Computed values

1. loss of one N atom from adsorbed NHN to the W(110) surface, leaving NH* and N*: rev-vdW-DF2 (remark: this method missed its lab check) reaction barrier measured from the adsorbed reactant 0.18 eV
2. decomposition of adsorbed CH2 to adsorbed CH and adsorbed H on silicon-terminated CoSi2(111) with 16.1 preadsorbed silicon atoms per square nanometer, 1.12 nm² of surface per periodic cell: optB88-vdW//rev-vdW-DF2 (remark: the same calculation in rev-vdW-DF2 missed its lab check on clean surfaces' barriers) reaction barrier measured from the adsorbed reactant 1.72 eV, reverse E_a relative to isolated adsorbed products 1.10 eV, E_TS(covered) − E_TS(clean), both relative to the gas phase 0.64 eV
3. the reaction CCHCH2CHCCCH2CO* → CH2CCCHCH2CHC* + CO* on Ir(111): rev-vdW-DF2 (remark: this method missed its lab check) reaction barrier measured from the adsorbed reactant 0.82 eV
4. the reaction MoO2F* → MoO2* + F* on Mo(110) precovered with 16.9 Si per nm², 1.12 nm² cell: RPBE//rev-vdW-DF2 (remark: the surface itself rearranges; the layer rearranges into a higher form than its reference, and a lower one may exist; an adsorbed state may be short-lived; the barrier may be too high, as the path starts above the reactants' lowest state) reaction barrier measured from the adsorbed reactant 0.40 eV